First-principles data

| formula | symmetry | system | theory | remark | result | experiment |
|---|---|---|---|---|---|---|
| ordered Sc0.75In0.25N | Pm-3m, no. 221 | - | GGA-PBEsol | - | computed electronic band gap 0.33 eV | - |
| NbLa2KO6 | C2/m, no. 12 | - | PET-MAD-S 1.6 (machine-learned potential) | without LO-TO splitting | highest-frequency Γ mode without LO–TO splitting 760 cm⁻¹ | - |
| ordered GeS0.25Se0.25Te0.5 | R3m, no. 160 | -0.5% biaxial strain in the (0001) plane | rev-vdW-DF2 | - | elastic strain energy 0.364 meV atom⁻¹; mean in-plane stress σ_∥ (positive = tensile) -0.458 GPa | - |
| AlGa2BP4 | I-42m, no. 121 | - | r2SCAN+D3(BJ) | - | atomic volume 17.6 A^3/atom | - |
| ordered Zr0.75Ti0.25O2 | P-43m, no. 215 | - | AM05 | - | atomic volume 10.8 A^3/atom | - |
| BiNi6V | P4/mmm, no. 123 | -2% biaxial strain in the (001) plane | HISS | - | atomic volume 11.8 A^3/atom | - |
| V2TaNbN4 | P3m1 | - | GGA-PBEsol | - | incompressibility 245 GPa | - |
| ordered FrLiHgTe0.5Se1.5 | C2, no. 5 | - | vdW-DF-cx | doubtful: it includes the strain energy of another functional's geometry | formation energy referenced to the I-4m2 phases of FrLiHgSe2 and FrLiHgTe2 6.606 meV atom⁻¹ | - |
| InGaAl3As5 | Imm2 | - | r²SCAN | without LO-TO splitting | highest-frequency Γ mode without LO–TO splitting 385 cm⁻¹ | - |
| wurtzite Si0.5Ge0.5 | - | at 4 GPa | HSE | - | computed electronic band gap 0.90 eV | Si0.5Ge0.5 (alloy, amorphous): optical gap = 1.43 eV (film, hydrogenated a-Si,Ge:H, about 50 at.% Ge, magnetron sputtered, Tauc plot) |
| A15 iron | Pm-3n, no. 223 | - | r²SCAN | - | a 4.578 angstrom; D_calc 7.733 g/cc; average nearest-neighbour interatomic distance 2.356 angstrom; shortest Fe–neighbor distance in the first coordination shell 2.289 angstrom; largest Fe–ligand distance in the first coordination shell 2.803 angstrom | Fe (bcc, Im-3m): density = 7.88 g/cm³ (298 K) |
| ordered Hf0.5Ti0.5Al | P4/mmm, no. 123 | - | r2SCAN+SOC | - | formation energy from the elements -0.42 eV per atom | - |
| In3Au4Zn | P4/mmm | - | GGA-PBEsol | - | atomic volume 18.7 A^3/atom | - |
| HfCo2Si2 | I4/mmm, no. 139 | +1.5% biaxial strain in the (100) plane, other dimensions held | r²SCAN | without LO-TO splitting | highest-frequency Γ mode without LO–TO splitting 504 cm⁻¹ | - |
| SrGaB2O6 | R-3 | +0.5% biaxial strain in the (0001) plane | r²SCAN | without LO-TO splitting | highest-frequency Γ mode without LO–TO splitting 1230 cm⁻¹ | - |
| NbZr6 | R-3, no. 148 | - | GGA-PBEsol | - | incompressibility 99 GPa | - |
| Cu2TeBr6 | R-3, no. 148 | - | HSE06+D3 | - | a 6.854 angstrom; lattice constant c 19.96 angstrom; D_calc 4.504 g/cc; average nearest-neighbour interatomic distance 2.415 angstrom; shortest Te–neighbor distance in the first coordination shell 2.725 angstrom; largest Te–ligand distance in the first coordination shell 2.725 angstrom | - |
| LaMg4Ba | F-43m, no. 216 | - | LAK | - | electronic DOS in a window of about ±0.2 eV centered on the Fermi energy 0.846 states/eV per atom | - |
| BaIn2Cl2Br2 | C2/m, no. 12 | - | rVV10 | - | S-wave velocity of the polycrystalline material 1.089 km/s; Debye temperature derived from elastic moduli 110.4 K | - |
| SnGe2 | P-3m1, no. 164 | +1% biaxial strain in the (0001) plane | WC | - | computed electronic band gap 0.00 eV | - |
| litharge (lead(II) oxide) | - | -1.5% biaxial strain in the (110) plane | r2SCAN+rVV10 | - | lowest ω_opt(Γ) (< 0 if imaginary) 86.55 cm⁻¹ | - |
| Zn2V | P6/mmm, no. 191 | - | DFT-LDA | not the ground state; doubtful | atomic volume 13.0 A^3/atom | - |
| ZnNS3 | C2/m | - | r2SCAN+D3(BJ) | - | electronic DOS in a window of about ±0.2 eV centered on the Fermi energy 0.159 states/eV per atom | - |
| Ag2Ge | P-1 | - | GGA-PBEsol | - | computed electronic band gap 0.00 eV | - |
| BTaO4 | F-43m, no. 216 | - | GGA-PBEsol | doubtful | directionally averaged hole effective mass (harmonic mean) 1.860 m_e | - |
| Pb3PtBa | I4mm, no. 107 | - | MACE-MPA-0 (machine-learned potential) | - | lowest ω_opt(Γ) (< 0 if imaginary) 31.77 cm⁻¹ | - |
| Cu2ScY | Fm-3m, no. 225 | - | PET-OMat-S (machine-learned potential) | - | incompressibility 76 GPa | - |
| Cu2LaBaGe2 | P-3m1, no. 164 | - | MS2 | - | electronic DOS in a window of about ±0.2 eV centered on the Fermi energy 0.481 states/eV per atom | - |
| Au3Rh2IrFe6 | C2/m, no. 12 | - | GGA-PBEsol | - | electronic DOS in a window of about ±0.4 eV centered on the Fermi energy 0.849 states/eV per atom; spin polarization near the Fermi level -25.92 %; VRH shear modulus G 89.49 GPa; Hill-averaged Young's modulus 233.7 GPa; highest phonon frequency at q = 0 for the cell used in the calculation 252.1 cm⁻¹; highest spin magnetic moment among all atomic sites 2.892 μ_B | - |
| strontium pyroantimonate weberite | - | -2.4% biaxial strain in the (001) plane | r2SCAN+D4 | - | computed electronic band gap 2.58 eV | unstrained Sr2Sb2O7 (weberite, Imma): band gap = 4.0 eV |
| ordered AgIn0.5Ga0.5Te2 | I-4, no. 82 | at 8 GPa | PET-OMat-S (machine-learned potential) | without LO-TO splitting | highest-frequency Γ mode without LO–TO splitting 230 cm⁻¹ | - |
| K2Li2TiSe4 | C2/m | - | GGA-PBEsol | - | atomic volume 22.5 A^3/atom | - |